Simulation summary

Calculations on a substitutional Te impurity at the S site (next to 6 Zr) in C1 S1 W1 Zr1 (P-6m2, #187) (1-in-8 replacement) with DFT (PBE) yield a near-Fermi-level density of states (DOS, window half-width ≈ 0.4 eV) of 0.423 states/eV per atom.
Calculations on a substitutional W impurity at the Mo site (site 2 of 2) in molybdenum mononitride (P6₃/mmc, #194) (25% W substitution) with PBE+SOC yield a near-Fermi-level density of states (DOS, window half-width ≈ 0.4 eV) of 0.406 states/eV per atom.
With DFT (PBEsol), we obtain for B substituting for N in Sr2N (R-3m) (14.3% B) a near-Fermi-level density of states (DOS, window half-width ≈ 0.4 eV) of 0.512 states/eV per atom.
With r2SCAN+rVV10, we obtain for a substitutional Ta impurity at the W site (site 3 of 4) in ordered WS₀.₇₅Te₁.₂₅ (Pm, #6) (12.5% Ta substitution) a near-Fermi-level density of states (DOS, window half-width ≈ 0.4 eV) of 0.297 states/eV per atom.
Calculations on a substitutional In impurity at the Si site (site 2 of 4) in ordered Ge₀.₅SiSn₀.₅C (P3m1, #156) (1-in-12 replacement) with optB88-vdW yield a near-Fermi-level density of states (DOS, window half-width ≈ 0.4 eV) of 0.160 states/eV per atom.
With WC, we obtain for Ba2MgReO6 (Fm-3m) (remark: doubtful) a near-Fermi-level density of states (DOS, window half-width ≈ 0.4 eV) of 0.386 states/eV per atom and a spin polarization around the Fermi energy of 18.31 %.
Calculations on Co2 Si2 Th1 (I4/mmm, #139) with DFT-LDA yield a near-Fermi-level density of states (DOS, window half-width ≈ 0.4 eV) of 0.828 states/eV per atom and a largest local spin magnetic moment μ_spin of 0.414 Bohr magnetons.
Calculations on Mo1 N2 Ta1 (Pmm2, #25) with LAK yield a near-Fermi-level density of states (DOS, window half-width ≈ 0.4 eV) of 0.379 states/eV per atom.